With DFT-r2SCAN, we obtain for the (001) surface of Pb6Sc7Hf8N12 [C2/m] (remark: on (001), next to Pb) a dissociative adsorption barrier of gas-phase H$_2$ (r2SCAN) of 1.72 eV, a r2SCAN transition-state energy for H$_2$ dissociation of 1.72 eV and a r2SCAN dissociative adsorption energy of H$_2$ (adjacent fragments) of 1.43 eV. With r2SCAN+rVV10, we obtain for a neutral Cu vacancy in Tl2CuVTe4 [Fddd] (Cu-rich) a defect formation enthalpy ΔH$_f$ of 1.0 eV. With DFT-r2SCAN, we obtain for TaRe$_4$C$_3$ [P$\bar{6}$m2] an atomic volume of 11 Å³ per atom. Calculations on CuHf4S8 [F-43m] with DFT-r2SCAN yield a magnetic moment per atom of 0.0 Bohr magnetons per atom. Calculations on KGdOF$_2$ [Pnma] with r2SCAN+U, at the ground state's structure yield an estimated E$_C$ − E_5d(Ce³⁺) of 0.17 eV. Calculations on Hf2Ta2GaC3 [P63/mmc] with DFT-r2SCAN yield a magnetic moment per atom of 0.0 Bohr magnetons per atom. Calculations on KBe$_4$P$_3$ [R$\bar{3}$m] with DFT-HSE06 yield a calculated smallest valence-to-conduction band separation at the same k-point of 2.35 eV. With DFT-r2SCAN, we obtain for m-MgB$_{12}$C$_2$ a magnetic moment per atom of 0.0 Bohr magnetons per atom. With DFT-HSE06, we obtain for Ba$_3$Ta$_2$O$_8$ [R$\bar{3}$m] a calculated band gap of 6.0 eV. With DFT-r2SCAN, we obtain for AlRhF$_6$ [Imma] a magnetic moment per atom of 0.0 Bohr magnetons per atom. Calculations on Na$_2$CuAs [Cmcm] with DFT-r2SCAN yield a r2SCAN electronic dielectric constant of 9.29. Calculations on inverse spinel magnesium gallium oxide [Imma] with NEVPT2 yield a Ni²⁺ ³A_2 → ³T_2 transition energy of 1.24 eV, a position of the ³A_2(³F) → ³T_1(³F) band of Ni²⁺ of 2.09 eV and an E(³T_1(P)) of Ni²⁺ of 3.64 eV.